Calculated properties

formula & method & remark & result \\
\hline
vapor-phase conversion of SiH2I2 and Ga(CH3)3 into SiHI2CH3 and GaH(CH3)2 by exchange of ligands & CCSD(T)//ωB97X-D3(BJ) & not checked against measurements & reaction enthalpy at 298 K -20.1 kJ/mol \\
the gas-phase silylation GeH4 + Si2Cl6 → GeH3SiCl3 + SiHCl3 & CCSD(T)//ωB97X-D3(BJ) & not checked against measurements & reaction enthalpy at 298 K -19.8 kJ/mol \\
the gas-phase insertion GaF3 + GeH2 → Ga(GeH2F)F2 & ωB97M-V//ωB97X-D3(BJ) & - & reaction enthalpy at 298 K -185.0 kJ/mol; Gibbs energy of reaction at 100 °C and 1 bar -132.9 kJ/mol; Gibbs energy of reaction at 200 °C and 1 bar -118.3 kJ/mol; Gibbs energy of reaction at 300 °C and 1 bar -103.7 kJ/mol; Gibbs energy of reaction at 400 °C and 1 bar -89.2 kJ/mol \\
vapor-phase conversion of Sc(CH3)2Br and Al(CH3)3 into Sc(CH3)3 and Al(CH3)2Br by exchange of ligands & PW6B95-D3(BJ)//ωB97X-D3(BJ) & not checked against measurements & reaction enthalpy at 298 K 70.2 kJ/mol \\